- HfCoSi<sub>3</sub> (Cmmm), (100)-oriented surface, 7.6 Å thick: BEEF-vdW DOS near E<sub>F</sub> (about ±0.2 eV) 0.616 states/eV per atom
- Ti3VC2N2 (C2/m): mBEEF DOS near E<sub>F</sub> (about ±0.2 eV) 0.467 states/eV per atom
- LaCu2P2 (I4/mmm): DFT (LDA) DOS near E<sub>F</sub> (about ±0.2 eV) 0.310 states/eV per atom
- Au<sub>6</sub>AgIn<sub>3</sub> (P2<sub>1</sub>/m), (010)-oriented surface, 4.6 Å thick: TM DOS near E<sub>F</sub> (about ±0.2 eV) 0.344 states/eV per atom
- NbS2 (P-6m2), sheet, 2 layers: v2-sregTM DOS near E<sub>F</sub> (about ±0.2 eV) 0.908 states/eV per atom
- La<sub>2</sub>RuIr<sub>3</sub> (P6<sub>3</sub>/mmc), (10-10)-oriented surface, 4.7 Å thick: hybrid DFT (HSE06) DOS near E<sub>F</sub> (about ±0.2 eV) 0.575 states/eV per atom
- TiSbTe (Immm): HISS DOS near E<sub>F</sub> (about ±0.2 eV) 0.130 states/eV per atom
- Nb2V3Fe (P63/mmc), (10-10) surface, 12.9 Å film: OFR2 DOS near E<sub>F</sub> (about ±0.2 eV) 1.274 states/eV per atom
- rhombohedral Ni3Se2 (R32), (0001) surface, 9.5 Å film: DFT (r2SCAN) DOS near E<sub>F</sub> (about ±0.2 eV) 0.823 states/eV per atom
- ScInAl (P-6m2), (11-20) surface, 11.6 Å film: WC DOS near E<sub>F</sub> (about ±0.2 eV) 0.593 states/eV per atom
- TiCo<sub>2</sub>Al<sub>2</sub>, (100) film, ~11 Å thick, outermost Al replaced by Ge: DFT-PBEsol DOS near E<sub>F</sub> (about ±0.2 eV) 0.806 states/eV per atom, spin polarization near E<sub>F</sub> -1.18 %, maximum local spin moment 0.753 Bohr magnetons
- WPt<sub>2</sub>Ni (I4/mmm), (100)-oriented surface, 7.6 Å thick: hybrid DFT (HSE06) DOS near E<sub>F</sub> (about ±0.2 eV) 0.395 states/eV per atom